Calculated properties

crystal	space group	system	method	remark	result
alpha-quartz SiO$_{2}$	-	S at the O position complexed with the H interstitial, spin magnetic moments of 1 and 0 μB in charge states 0 and -1, respectively, metastable in charge state -1	DD-r2SCAN	one charge is never the lowest (negative U)	mass-weighted displacement ΔQ between the charge states (0/-1) 4.30 amu^½ Å; largest displacement of an atom between the charge states (0/-1) 0.68 Å
ordered Hf$_{0.5}$Zr$_{0.5}$O$_{2}$	Pc, no. 7	oxygen–zirconium divacancy, on the O sublattice with 2 Hf and 1 Zr neighbours, average bond length 2.11 Å, total magnetization 0 μB for q = +2 and 1 μB for q = +1, in a metastable structure at q = +2	DD-r2SCAN	-	mass-weighted displacement ΔQ between the charge states (+2/+1) 6.92 amu^½ Å; largest displacement of an atom between the charge states (+2/+1) 0.87 Å
monoclinic HfO$_{2}$	-	In at the Hf position complexed with the H interstitial, spin magnetic moments of 1 and 0 μB in charge states -1 and -2, respectively, metastable in charge state -2	DFT (r2SCAN)	one charge is never the lowest (negative U); the pair isn't bound at some charges; one charge would lose its carrier to a band	mass-weighted displacement ΔQ between the charge states (-1/-2) 1.83 amu^½ Å; largest displacement of an atom between the charge states (-1/-2) 0.12 Å
diamond cubic Si	Fd-3m	Al on Si's site next to interstitial Ni, net spin 1 μB at charge 0 and 0 μB at charge -1	DD-r2SCAN	-	mass-weighted displacement ΔQ between the charge states (0/-1) 2.73 amu^½ Å; largest displacement of an atom between the charge states (0/-1) 0.33 Å